Computed values

2H-SiC (space group P6_3mc) / non-SCC DFTB (tight binding) / ΔE relative to R3m 11.54 meV per atom